Computed values

α-alumina, Ca_Al-F_O pair, charge +2, spin 1, about C1 symmetry, nucleus: Al with 6 O at 1.80 to 2.15 Å, 2.15 Å from the atom with the most spin
functional: DD-PBE0 on HSE06 geometries
remark: the isotropic part lacks core polarization
isotropic hyperfine parameter a for ²⁷Al: -13.7 MHz
²⁷Al dipolar hyperfine coupling b (A∥ = a_iso + 2b): 0.33 MHz

wurtzite AlN (space group P63mc), Tc on Al's site, charge -1, spin 5/2, about C3v symmetry, nucleus: Al with 4 N at 1.89 Å, 5.05 Å from the atom with the most spin
functional: r²SCAN on HSE06 geometries
remark: the isotropic part lacks core polarization
isotropic hyperfine parameter a for ²⁷Al: 3.50 MHz
²⁷Al dipolar hyperfine coupling b (A∥ = a_iso + 2b): 0.35 MHz